Q: What does PBEsol give for an Y₃InS(100) slab in Cmcm, #63 (7.8-Å-thick slab)?
A: The surface formation energy is 1.23 J/m^2.

Q: What does HSE06 give for a Nb₅Te₄(110) slab in I4/m, #87 (21.8-Å-thick slab) (remark: doubtful: it includes the strain energy of another functional's geometry)?
A: The surface formation energy is 0.36 J/m^2.

Task: estimate the HISS result for a Rb₂PdH₄(100) slab in P4₂/mnm, #136 (14.5-Å-thick slab) (remark: doubtful: it includes the strain energy of another functional's geometry).
Answer: surface formation energy 0.19 J/m^2

Task: estimate the PBEsol result for an ordered Hf₀.₈Zr₀.₂Co(110) slab in P4/mmm, #123 (8.8-Å-thick slab).
Answer: surface formation energy 1.81 J/m^2